First-principles data

Formula & Symmetry & Case & Functional & Remark & Result \\
\hline
InGaAl2N4 & I-42m & +2.4% biaxial strain in the (001) plane & PET-OMat-S (machine-learned potential) & without LO-TO splitting & highest-frequency Γ mode without LO–TO splitting 627 cm^-1 \\
Co2SbAsS2 & P21 & +3% uniaxial strain along [001] & hybrid DFT (HSE06) & - & calculated electronic band gap 1.45 eV \\